DFT results

V₄W (#166) by PET-OMat-S (machine-learned potential) => polycrystalline shear modulus in the Voigt-Reuss-Hill approximation 30.75 GPa, Hill-averaged Young's modulus 87.51 GPa, single-crystal elastic constant C11 229.3 GPa, single-crystal elastic constant C12 164.5 GPa, single-crystal elastic constant C13 174.3 GPa, single-crystal elastic constant C33 216.2 GPa
CoFe (#62), on the lattice of CoRh by MACE-MPA-0 (machine-learned potential) => polycrystalline shear modulus in the Voigt-Reuss-Hill approximation 27.40 GPa, Hill-averaged Young's modulus 76.72 GPa, ν (Hill average) 0.400, longitudinal sound velocity v_l (polycrystalline) 4.687 km/s, aggregate shear-wave velocity V_S 1.912 km/s, elastic Debye temperature θ_D 276.1 K
RuTi₄Zn (#123) by MACE-MPA-0 (machine-learned potential) => polycrystalline shear modulus in the Voigt-Reuss-Hill approximation 62.97 GPa, Hill-averaged Young's modulus 164.1 GPa, single-crystal elastic constant C11 240.1 GPa, single-crystal elastic constant C12 73.64 GPa, single-crystal elastic constant C13 108.4 GPa, single-crystal elastic constant C33 190.0 GPa
Al₄MnNi₂ (#166) by PET-OMat-S (machine-learned potential) => polycrystalline shear modulus in the Voigt-Reuss-Hill approximation 74.86 GPa, Hill-averaged Young's modulus 186.7 GPa, single-crystal elastic constant C11 229.9 GPa, single-crystal elastic constant C12 89.95 GPa, single-crystal elastic constant C13 57.02 GPa, single-crystal elastic constant C33 240.1 GPa
CdNPb₂Sb (#123) by PET-OMat-S (machine-learned potential) => polycrystalline shear modulus in the Voigt-Reuss-Hill approximation 29.30 GPa, Hill-averaged Young's modulus 75.68 GPa, single-crystal elastic constant C11 107.8 GPa, single-crystal elastic constant C12 45.36 GPa, single-crystal elastic constant C13 27.19 GPa, single-crystal elastic constant C33 128.7 GPa
Cu₂Mg₄OS₅ (#12) by SevenNet-0 (machine-learned potential) => polycrystalline shear modulus in the Voigt-Reuss-Hill approximation 18.21 GPa, Hill-averaged Young's modulus 49.65 GPa, ν (Hill average) 0.364, longitudinal sound velocity v_l (polycrystalline) 5.061 km/s, aggregate shear-wave velocity V_S 2.343 km/s, elastic Debye temperature θ_D 307.3 K
V6WNb (P4/mmm) by SevenNet-l3i5 (machine-learned potential) => polycrystalline shear modulus in the Voigt-Reuss-Hill approximation 32.72 GPa, Hill-averaged Young's modulus 93.63 GPa, single-crystal elastic constant C11 266.6 GPa, single-crystal elastic constant C12 220.7 GPa, single-crystal elastic constant C13 192.3 GPa, single-crystal elastic constant C33 279.4 GPa
C₂OPZr₄ (#166) by SevenNet-l3i5 (machine-learned potential) => polycrystalline shear modulus in the Voigt-Reuss-Hill approximation 71.78 GPa, Hill-averaged Young's modulus 191.8 GPa, single-crystal elastic constant C11 312.9 GPa, single-crystal elastic constant C12 158.9 GPa, single-crystal elastic constant C13 144.1 GPa, single-crystal elastic constant C33 248.9 GPa